Computed values

DFT (PBE) run on beta-diniobium nitride, +2.4% biaxial strain in the (0001) plane finished: mean density of states in a window of roughly ±0.2 eV centred on E_F = 0.416 states/eV per atom
DFT (r2SCAN) run on L11 PtCu (R3̄m, rhombohedral), -1% biaxial strain in the (0001) plane (remark: doubtful) finished: mean density of states in a window of roughly ±0.2 eV centred on E_F = 0.376 states/eV per atom
DFT (PBEsol) run on CuMnP (P4/nmm, tetragonal) finished: mean density of states in a window of roughly ±0.2 eV centred on E_F = 0.310 states/eV per atom, largest atomic spin magnetic moment = 2.689 μ_B
DFT (LDA) run on CaF2-type cobalt disilicide, +0.5% biaxial strain in the (001) plane finished: mean density of states in a window of roughly ±0.2 eV centred on E_F = 0.333 states/eV per atom, average v_F = 7.631 10⁵ m/s, elastic strain energy = 0.493 meV per atom, direction-averaged in-plane stress σ_ip (positive for tension) = 1.206 GPa